* α-quartz SiO2(0001) with 9.7 geminal silanols per nm², band of the O-H stretch of hydrogen-bonded OH bonded to Si (the higher in wavenumber of 2 such; one mode per cell) at the reacting site before the step O-H* + SiMe3(NMe2) → O-SiMe3* + HNMe2, 1.4 nm² cell: r2SCAN+rVV10 (remark: not checked against measurements) infrared intensity (per cell, field normal to the surface) 0.0 km/mol
* otherwise H-terminated Si(110), band of the bend of SiH bonded to three Si (mixed with the twist of SiH2 bonded to C and Si; 5 modes per cell) at the reacting site before the step SiH2CH3* → SiH* + CH4(g) (at two bonded surface atoms (Si-SiH2CH3 and Si-H)), 1.3 nm² surface cell: r2SCAN+rVV10 (remark: not checked against measurements) infrared intensity (per cell, field normal to the surface) 2.2 km/mol
* a-InGaZnO₄ (6.9 OH/nm²), band of the rock of CH3 bonded to C (mixed with the twist of CH2 bonded to C and Zn; the lower in wavenumber of 2 such; 2 modes per cell) at the reacting site before the step O-H* + O-ZnEt* → (O)2Zn* + C2H6 (earlier: ZnEt2 binds at O-H and loses Et as C2H6), 1.2 nm² surface cell: DFT-PBEsol (remark: not checked against measurements; one small patch, and a learned potential made the glass; rough, from few k-points) infrared intensity (per cell, summed over both in-plane directions) 8.1 km/mol